DFT results

At the PBEsol on r2SCAN geometries level, Ru migration by the vacancy mechanism in RhAl [Pm-3m] (starting from Ru on Al's site and a vacancy of Al, whose lowest pair has Ru moved to Rh's site) (remark: not checked against measurements; an upper bound; activation energies built on it missed their lab check) shows a migration barrier (in all three dimensions) of 2.49 eV and a top of the highest hop in which the guest moves (above the lowest guest-vacancy pair) of 2.03 eV.